Simulation summary

When CH7P7O4 [Pc] (ε_biax = -1% in the (100) plane) is calculated with HSE06+D3, the me* is 2.59 m_e.
When C8H32N4O16P4 [I-4] (pressurized to 1 GPa) is calculated with TASK, the me* is 1.19 m_e.
When CN [Pnnm] is calculated with LDA (remark: doubtful: the k-points may have missed a band edge, or a crossing of bands), the me* is 1.02 m_e.
We ran HSE on Bi1 Cs1 S1 Se1 [R3m] (ε_biax = +1.6% in the (0001) plane) and found that its me* is 0.22 m_e.
We ran LDA on Cd3 S4 Sn1 [Pm] (remark: doubtful) and found that its me* is 0.42 m_e.
We ran TASK on LaTaO4 [I41/a] (at 20 GPa) and found that its me* is 1.88 m_e.
We ran r²SCAN on cubic perovskite barium titanate (ε_biax = -1.6% in the (001) plane) and found that its me* is 0.63 m_e. Measurements on unstrained BaTiO3 (phase not stated) find an electron mass of 10 m_e (smallest effective mass, slightly oxygen-deficient).
When Ge4SeTe3 [Pm] (-0.8% uniaxial strain along [100]) is calculated with rev-vdW-DF2 (remark: doubtful: the cells may differ in a second way, such as a distortion that only some of them made, so their differences needn't come from the stated change), the me* is 0.29 m_e.
When C12 O12 Ru4 S4 [I-43m] (pressurized to 4.5 GPa) is calculated with r²SCAN+rVV10, the me* is 2.32 m_e.
When indium oxide [Cmc21] ((001)-plane biaxial strain: +3%, cell clamped out of plane) is calculated with HSE, the me* is 0.28 m_e. As measured, unstrained In2O3 (cubic, Ia-3) has an electron mass of 0.3 m_e.
We ran GGA-PBEsol on NaAgO2 [Cmcm] and found that its me* is 0.72 m_e.
We ran r²SCAN+rVV10 on Ge4 Se4 Sn1 Te1 [R3m] and found that its me* is 0.36 m_e.